We ran r²SCAN+DMFT at 600 K with a fixed double counting on Mo2Ga2C (No. 194) and found that its magnetic-ion contribution to the states at the poorer edge of the DMFT gap (0 if there is no gap or a wide band sets it) is 0.00 %.
We ran PBEsol+DMFT at 600 K on CaMn3Ti4O12 (No. 204) and found that its magnetic-ion contribution to the states at the poorer edge of the DMFT gap (0 if there is no gap or a wide band sets it) is 1 %.